Calculated properties

| crystal | symmetry | system | functional | remark | result |
|---|---|---|---|---|---|
| Ti4In2C | I41/amd, #141 | (001) facet, d_slab = 12.7 Å | r2SCAN+rVV10 | - | surface energy 1.40 J/m² |
| Ni4ZnO5 | C2/m, #12 | (100) facet, d_slab = 4.3 Å | PBEsol | not the ground state | calculated band gap 0.00 eV |
| VPt2Pd6 | Fmmm, #69 | (100) facet, d_slab = 5.8 Å | r2SCAN | - | mean distance to the nearest neighbour 2.597 Å; distance between the film's outermost nuclei 4.008 Å; shortest distance between two atoms 2.527 Å |
| Ti4GaC2S | P-6m2 | neutral S vacancy, 32-atom cell, from the pure elements | PBEsol | - | defect formation energy 3.71 eV |
| GaAl3N2P2 | P3m1, #156 | - | PBEsol | - | shear modulus (Hill average) 51.43 GPa; Young's modulus (Hill average) 134.2 GPa; elastic constant C11 178.6 GPa; elastic constant C12 71.77 GPa; elastic constant C13 75.35 GPa; elastic constant C33 234.4 GPa |
| Si2CGe | Pmc21, #26 | neutral carbon vacancy (site 2 of 2), 32-atom supercell | r2SCAN | - | density of states within about 0.4 eV of the Fermi level 0.149 states/eV per atom |
| K4W2OCl10 | Fmmm, #69 | selenium dopant on a chlorine site (3-fold site), site fraction 1/20 | HSE06 | doubtful: the cells may differ in a second way, such as a distortion that only some of them made, so their differences needn't come from the stated change | density of states within about 0.4 eV of the Fermi level 0.237 states/eV per atom |
| NaTaN2 | I-42d | - | PBEsol | - | static permittivity 10.7 |
| tetragonal BaTiO3 | P4mm | Sr substituting for Ba, 1 in 8 | PET-OMAD-S (machine-learned potential) | - | substitution energy -0.22 eV |
| In2SnMoO8 | Cmmm, #65 | - | WC | - | hole mass (harmonic mean over directions) 1.901 m_e |
| In6GaBi | P4/mmm, #123 | lead dopant on an indium site (next to 4 Ga and 8 In), site fraction 1/24 | r2SCAN | doubtful | substitution energy 0.19 eV |
| Nb2Ni | I4/mcm, #140 | zirconium dopant on a niobium site, site fraction 1/16 | r2SCAN+rVV10 | - | substitution energy -0.08 eV |
| Al4PAs2Sb | I-42m, #121 | (100) facet, d_slab = 14.4 Å | SG4 | - | ionization potential 4.93 eV |
| Ni3CuAl4 | Im-3m, #229 | cadmium dopant on an aluminum site, site fraction 1/16 | LDA | doubtful: it includes the strain energy of another functional's geometry | substitution energy 1.52 eV |
| TeS2 (tellurium disulfide) | C2, #5 | - | r2SCAN+D4 | - | calculated smallest direct gap 2.140 eV |
| Sc2GaAlAs4 | Amm2, #38 | - | LDA | doubtful: it includes the strain energy of another functional's geometry | energy of formation -0.52 eV per atom |
| ScPd5Te | P4/mmm, #123 | bromine dopant on a tellurium site, site fraction 1/4 | r2SCAN | - | lattice constant a 4.044 Å; lattice constant c 7.473 Å; mean distance from the doped site to its 8 nearest neighbours 2.743 Å; change in volume per atom 0.140 % |
| Ca3Mg2Al | P2/m, #10 | neutral antisite magnesium on the aluminum sublattice, 48-site supercell, all Δμ = 0 relative to the elemental phases | rMS-RPBEl | doubtful: it includes the strain energy of another functional's geometry | defect formation energy 0.25 eV |
| K3OBr | P4/mbm, #127 | neutral potassium vacancy (10-fold site), 30-site supercell, all Δμ = 0 relative to the elemental phases | MACE-MPA-0 (machine-learned potential) | - | defect formation energy 0.96 eV |
| Ag3NbS4 | P-43m, #215 | zinc dopant on a silver site, site fraction 1/12 | r2SCAN+D3(BJ)-ATM | - | calculated widest gap near the Fermi level 1.128 eV; calculated gap between filled and empty levels 0.380 eV |
| Y3AuZn2AlGa2 | Amm2, #38 | - | BEEF-vdW | - | density of states within about 0.4 eV of the Fermi level 0.505 states/eV per atom; energy of mixing from Y3AuZn2Al3 and Y3AuZn2Ga3 in the P-62m structure -3.001 meV/atom |
| ScNi2B | P3212, #153 | silver dopant on a nickel site, site fraction 1/18 | PBEsol | - | substitution energy 1.59 eV |
| In3GaPAs3 | Cm, #8 | (010) facet, d_slab = 4.2 Å | HSE06 | - | calculated band gap 2.29 eV |
| PtTeCl2 | P21/m, #11 | oxygen dopant on a chlorine site (1-fold site), site fraction 1/16 | rVV10 | doubtful: the moment doesn't fit the electron count, so bands are partly filled on this k-mesh | net spin moment of the cell 0.828 μB; largest spin moment on one atom 0.142 μB |